HSE06 predicts that Ba2Be2Al2O7 [P312] has a calculated electronic band gap of 5.53 eV.

r²SCAN+rVV10 gives CuAl3PN5 [I-42m] a calculated electronic band gap of 1.86 eV.

r2SCAN predicts that KTi3Mo10S26 [P63/m] (remark: without spin-orbit coupling) has a calculated electronic band gap of 0.09 eV.

HSE06 gives GdIn11Ge6Te35Se [P1] a calculated electronic band gap of 1.32 eV.

HSE06 gives BaMgO2 [P3_121] a calculated electronic band gap of 4.74 eV.

DD-RSH-CAM with spin-orbit coupling predicts that Ba2LuHfHO5 [Pmc2_1] has a calculated electronic band gap of 6.24 eV.

HSE06 gives Cd3Zn7Al4Se15 [P1] a calculated electronic band gap of 2.64 eV.

DD-r²SCANH with spin-orbit coupling gives CuZn7Ge7TaO24 [P1] a calculated electronic band gap of 2.41 eV.